* RbSrCO3F (P-6m2): PBEsol+D3 (remark: doubtful: it includes the strain energy of another functional's geometry) formation energy -2.5 eV atom⁻¹
* CdI2-type SnSe2: vdW-DF formation energy -0.3 eV atom⁻¹; vs expt.: formation enthalpy = -124.7 kJ/mol (298 K)
* TiSi2C3 (P3m1), ε_[0001] = -2%, uniaxial: GW (G₀W₀@r²SCAN) calculated E_gap 1.9 eV
* ordered PtSe1.2Te0.8 (P3m1), at 1.5 GPa: HSE06+D3(BJ) calculated E_gap 0.0 eV